2H-silicon carbide (P6$_{3}$mc, No. 186), under uniaxial strain of +2.4% in the [1$\bar{1}$00] direction
functional: GW (G0W0 from HSE06)
calculated VBM–CBM gap: 3.5 eV
measured: unstrained SiC (2H, P63mc): band gap = 3.3 eV (indirect)

rhombohedral Ni$_{6}$In$_{5}$Sn (R32, No. 155), [0001], [1$\bar{1}$00] shear strain component = +1.5%
functional: DFT-PBEsol
calculated VBM–CBM gap: 0.0 eV

cubic Rb$_{2}$PbZnF$_{6}$ (Fm$\bar{3}$m, No. 225), pressurized to 5 GPa
functional: hybrid DFT (HSE06)
calculated VBM–CBM gap: 5.4 eV

monoclinic YSc$_{2}$In$_{3}$Se$_{6}$ (C2/m, No. 12)
functional: hybrid DFT (HSE06)
calculated VBM–CBM gap: 0.8 eV

cubic Ba$_{2}$YAuO$_{6}$ (Fm$\bar{3}$m, No. 225)
functional: DD-r²SCANH
calculated VBM–CBM gap: 3.8 eV

trigonal BaTiV$_{2}$O$_{8}$ (P$\bar{3}$m1, No. 164), at the lattice parameters of BaHfV$_{2}$O$_{8}$
functional: DSH
calculated VBM–CBM gap: 5.2 eV

V5Mo (P-3m1), -1.2% biaxial strain in the (0001) plane
functional: hybrid DFT (HSE06)
calculated VBM–CBM gap: 0.0 eV

hexagonal VTaCO (P$\bar{6}$m2, No. 187)
functional: DFT (r2SCAN)
calculated VBM–CBM gap: 0.0 eV